Calculated properties

r²SCAN+rVV10 on rescaled rev-vdW-DF2 geometries run on Ta occupying a single Ru vacancy in CsCl-type RuSi, 0.2 Å below the mixed Ru–Si termination of the (110) surface (remark: the same calculation in rev-vdW-DF2 missed its lab check on pure metals) finished: substitution energy (Ta taken from solid Ta, Ru returned to solid Ru) = 1.01 eV, segregation energy (from the like site 4.2 Å deep, negative if this site is favored) = -1.30 eV
rev-vdW-DF2 run on single Mo_Si defect 0.4 Å beneath the Si-terminated TaSi₂(101̄2) surface (remark: this method missed its lab check on pure metals) finished: substitution energy (Mo taken from solid Mo, Si returned to solid Si) = 2.24 eV, segregation energy (from the like site 4.2 Å deep, negative if this site is favored) = 0.13 eV
PBEsol on r²SCAN geometries run on Na at an Cu site in a-Cu₅₀Ta₅₀, site-averaged (remark: not checked against measurements; a learned potential made the glass; only 2 sites gave a value) finished: substitution energy (against bulk Na and bulk Cu) = 2.70 eV
rev-vdW-DF2 run on single W-for-Sc substitution 0.2 Å under the mixed Al–Sc termination of Al₃Sc(111) (remark: this method missed its lab check on pure metals) finished: substitution energy (W taken from solid W, Sc returned to solid Sc) = 1.27 eV, segregation energy (from the like site 4.9 Å deep, negative if this site is favored) = -0.78 eV
rev-vdW-DF2 run on Si-terminated Mo₃Si(110) with one Mo atom 0.6 Å below the surface replaced by C, relaxed C position: off-site (remark: this method missed its lab check on pure metals) finished: substitution energy (C taken from gaseous CH4 minus 2 H2, Mo returned to solid Mo) = 3.86 eV, segregation energy (from the like site 4.1 Å deep, negative if this site is favored) = -0.18 eV
BEEF-vdW on rescaled rev-vdW-DF2 geometries run on F in place of one Ir atom 3.8 Å below the Ir(100) surface (remark: the same calculation in rev-vdW-DF2 missed its lab check on pure metals; the real surface reconstructs, unlike this one) finished: substitution energy (F taken from gaseous HF minus ½ H2, Ir returned to solid Ir) = 4.34 eV
RPBE on rescaled rev-vdW-DF2 geometries run on single N-for-Co substitution 0.1 Å under the mixed Co–Si termination of CoSi(100), relaxed N position: off-site (remark: the same calculation in rev-vdW-DF2 missed its lab check on pure metals; the clean slab may be magnetic) finished: substitution energy (N taken from gaseous NH3 minus 3/2 H2, Co returned to ferromagnetic solid Co) = 1.48 eV
BEEF-vdW on rescaled rev-vdW-DF2 geometries run on single S-for-W substitution 1.2 Å under the terminating Si plane of tetragonal WSi₂(112), relaxed S position: off-site (remark: the same calculation in rev-vdW-DF2 missed its lab check on pure metals; metastable, as the impurity lies over 1 eV lower away from the site) finished: substitution energy (S taken from gaseous H2S minus H2, W returned to solid W) = 2.41 eV, segregation energy (from the like site 5.1 Å deep, negative if this site is favored) = -2.03 eV
rev-vdW-DF2 run on single Mg_Al defect 1.1 Å beneath the Al-terminated Al₃Ti(110) surface (remark: this method missed its lab check on pure metals) finished: substitution energy (Mg taken from solid Mg, Al returned to solid Al) = 0.90 eV, segregation energy (from the like site 4.0 Å deep, negative if this site is favored) = -0.12 eV
rev-vdW-DF2 run on Cu in place of one Si atom 4.5 Å below the Si-terminated hexagonal MoSi2(10-11) surface (remark: this method missed its lab check on pure metals) finished: substitution energy (Cu taken from solid Cu, Si returned to solid Si) = 1.09 eV
r²SCAN+rVV10 on rescaled rev-vdW-DF2 geometries run on single Cu-for-Al substitution 4.4 Å under the mixed Al–Ir termination of IrAl(110) (remark: the same calculation in rev-vdW-DF2 missed its lab check on pure metals) finished: substitution energy (Cu taken from solid Cu, Al returned to solid Al) = 2.18 eV
BEEF-vdW on rescaled rev-vdW-DF2 geometries run on Si-terminated IrSi(011) slab with one Sn atom substituted for Si in its uppermost atomic plane, crystal axes b, a, c in order of increasing length (remark: the same calculation in rev-vdW-DF2 missed its lab check on pure metals) finished: substitution energy (Sn taken from solid α-Sn, Si returned to solid Si) = 0.20 eV
RPBE on r²SCAN geometries run on Al at an Mo site in a-Mo₂C, site-averaged (remark: not checked against measurements; a learned potential made the glass) finished: substitution energy (against bulk Al and bulk Mo) = -0.11 eV
RPBE on rescaled rev-vdW-DF2 geometries run on single F-for-Ti substitution 0.4 Å under the mixed Si–Ti termination of TiSi(210), axes b < c < a, F relaxes off the site (remark: the same calculation in rev-vdW-DF2 missed its lab check on pure metals) finished: substitution energy (F taken from gaseous HF minus ½ H2, Ti returned to solid Ti) = 1.35 eV, segregation energy (from the like site 5.1 Å deep, negative if this site is favored) = -2.90 eV
rev-vdW-DF2 run on single Pd dopant replacing a host atom 4.2 Å under the Ru(0001) surface (remark: this method missed its lab check on pure metals) finished: substitution energy (Pd taken from solid Pd, Ru returned to solid Ru) = 0.44 eV
RPBE on rescaled rev-vdW-DF2 geometries run on Si-terminated NbSi₂(101̄2) with one Nb atom 0.7 Å below the surface replaced by Ag (remark: the same calculation in rev-vdW-DF2 missed its lab check on pure metals; a host atom moved far off its site) finished: substitution energy (Ag taken from solid Ag, Nb returned to solid Nb) = 1.87 eV, segregation energy (from the like site 4.1 Å deep, negative if this site is favored) = -1.68 eV
r²SCAN+rVV10 on rescaled rev-vdW-DF2 geometries run on Ru in place of one Mo atom 4.6 Å below the Mo(100) surface (remark: the same calculation in rev-vdW-DF2 missed its lab check on pure metals) finished: substitution energy (Ru taken from solid Ru, Mo returned to solid Mo) = 0.41 eV
BEEF-vdW on rescaled rev-vdW-DF2 geometries run on Ru replacing one Rh atom at a depth of 0.5 Å in Si-terminated RhSi(011) (MnP structure), crystal axes b, a, c in order of increasing length (remark: the same calculation in rev-vdW-DF2 missed its lab check on pure metals) finished: substitution energy (Ru taken from solid Ru, Rh returned to solid Rh) = 0.80 eV, segregation energy (from the like site 3.3 Å deep, negative if this site is favored) = 0.27 eV
RPBE on rescaled rev-vdW-DF2 geometries run on Hf in place of one Cu atom 2.5 Å below the Cu(110) surface (remark: the same calculation in rev-vdW-DF2 missed its lab check on pure metals) finished: substitution energy (Hf taken from solid Hf, Cu returned to solid Cu) = 0.00 eV, segregation energy (from the like site 3.7 Å deep, negative if this site is favored) = -0.32 eV
BEEF-vdW on rescaled rev-vdW-DF2 geometries run on single S dopant replacing a host atom 2.4 Å under the Al(111) surface, relaxed S position: off-site (remark: the same calculation in rev-vdW-DF2 missed its lab check on pure metals) finished: substitution energy (S taken from gaseous H2S minus H2, Al returned to solid Al) = 0.34 eV, segregation energy (from the like site 4.7 Å deep, negative if this site is favored) = -0.25 eV
BEEF-vdW on rescaled rev-vdW-DF2 geometries run on single Sn-for-Co substitution 3.8 Å under the mixed Co–Si termination of CoSi₂(110) (remark: the same calculation in rev-vdW-DF2 missed its lab check on pure metals) finished: substitution energy (Sn taken from solid α-Sn, Co returned to ferromagnetic solid Co) = 3.85 eV
BEEF-vdW on rescaled rev-vdW-DF2 geometries run on Mo in place of one Si atom 5.1 Å below the Si-terminated C49-TiSi2(021) surface, axes a < c < b (remark: the same calculation in rev-vdW-DF2 missed its lab check on pure metals; the real surface would probably be partly covered by its own adatoms) finished: substitution energy (Mo taken from solid Mo, Si returned to solid Si) = 2.12 eV
BEEF-vdW on rescaled rev-vdW-DF2 geometries run on Cl in place of one Al atom in the top plane of the Al/Rh-terminated RhAl(110) surface, Cl relaxes off the site (remark: the same calculation in rev-vdW-DF2 missed its lab check on pure metals) finished: substitution energy (Cl taken from gaseous HCl minus ½ H2, Al returned to solid Al) = 1.32 eV, segregation energy (from the like site 4.3 Å deep, negative if this site is favored) = -4.71 eV
DFT (r2SCAN) run on Si at an Ti site in a-Ti₃₈B₂₅N₃₇, site-averaged (remark: not checked against measurements; a learned potential made the glass) finished: substitution energy (against bulk Si and bulk Ti) = 3.18 eV